First-principles data

- Al5Ni2Co2W (R3m, rhombohedral): HSEsol near-Fermi-level density of states (DOS, window half-width ≈ 0.2 eV) 0.405 states/eV per atom
- Ca4GeTe2S3 (C2), -0.8% uniaxial strain along [100]: HSE06 computed Eg (direct) 2.651 eV, energy difference ΔE with respect to the unstrained lattice 0.462 meV atom⁻¹, σ (uniaxial, tension positive) -0.626 GPa